When the rhombohedral Ga3 Ni4 Sc2 (0001) surface [R-3m] is calculated with r²SCAN, the surface energy is 1.4 J/m². We ran r²SCAN on the (001) surface of Th5Ge4Se [Immm] and found that its surface energy is 1.1 J/m². When the (101) surface of Dy4MgS7 [Cm] is calculated with r2SCAN+rVV10, the surface energy is 0.8 J/m². We ran r²SCAN on the (0001) surface of Fe3AlSi2 [P6/mmm] and found that its surface energy is 2.1 J/m². We ran r²SCAN on the orthorhombic Ca3 O1 Zn1 (130) surface [Imma] and found that its surface energy is 0.8 J/m². When the orthorhombic Cu4 La2 Zn5 (011) surface [Fmmm] is calculated with r²SCAN, the surface energy is 1.2 J/m². We ran r²SCAN on the monoclinic Ge6 Pt4 Y3 (010) surface [P2_1/m] and found that its surface energy is 1.2 J/m². When the orthorhombic Ag1 Hf1 Rb1 Se3 (010) surface [Cmcm] is calculated with r2SCAN+rVV10, the surface energy is 0.4 J/m².